Calculated properties

SOGGA gives a (110) film of AlPt2Co3 (~8 Å slab cut parallel to {110} of the tetragonal parent structure, with Ti occupying the outermost Al sites) a total magnetic moment per atom of 0.7 μ_B/atom. rVV10 gives HfTi2VSe8 in P2/m a total magnetic moment per atom of 0.1 μ_B/atom. r²SCAN gives Ag4CuNi6Ir in Imm2, no. 44 a total magnetic moment per atom of 0.3 μ_B/atom. GGA-PBEsol predicts that the (11-20) PdPtCo3 surface in R3m, no. 160 (t_film = 9.2 Å) has a total magnetic moment per atom of 1.2 μ_B/atom. r²SCAN gives Ti3Co3Pt2Al2 in C2/m a total magnetic moment per atom of 0.4 μ_B/atom. rev-vdW-DF2 gives NiCu2Co2 in C2/m, no. 12 a total magnetic moment per atom of 0.7 μ_B/atom. r²SCAN predicts that the (100) TiLaGe surface in P4/nmm, no. 129 (t_film = 6.2 Å) (remark: doubtful) has a total magnetic moment per atom of 0.2 μ_B/atom. GGA-PBEsol predicts that the (11-20) Ni3PtFe4 surface in R3m, no. 160 (t_film = 3.8 Å) (remark: doubtful: the cells may differ in a second way, such as a distortion that only some of them made, so their differences needn't come from the stated change) has a total magnetic moment per atom of 1.7 μ_B/atom. MS0 predicts that WPt6Ni in P4/mmm (remark: doubtful) has a total magnetic moment per atom of 0.2 μ_B/atom. r²SCAN predicts that the (001) Sn6Fe4Y surface in I-42m, no. 121 (t_film = 14.1 Å) has a total magnetic moment per atom of 0.9 μ_B/atom. optPBE-vdW predicts that CrCaO3 in Pnma, no. 62 (remark: not the ground state) has a total magnetic moment per atom of 0.4 μ_B/atom. r²SCAN gives the (100) Co2CaB2N surface in I4/mmm, no. 139 (t_film = 3.4 Å) a total magnetic moment per atom of 0.4 μ_B/atom. r²SCAN predicts that the (100) FeCaO2Cl surface in C2/m, no. 12 (t_film = 9.4 Å) (remark: not the ground state) has a total magnetic moment per atom of 0.8 μ_B/atom. GGA-PBEsol predicts that AlCoRu in Cmcm, no. 63 has a total magnetic moment per atom of 0.6 μ_B/atom. HSE06 predicts that the (100) surface of Cs2NiBr5 in I4mm (15.0 Å film) has a total magnetic moment per atom of 0.1 μ_B/atom. HSE06 predicts that the (11-20) Pt2CoRh surface in R-3m, no. 166 (t_film = 9.4 Å) (remark: doubtful: the cells may be in different spin or electronic states, so their differences needn't come from the stated change) has a total magnetic moment per atom of 1.1 μ_B/atom.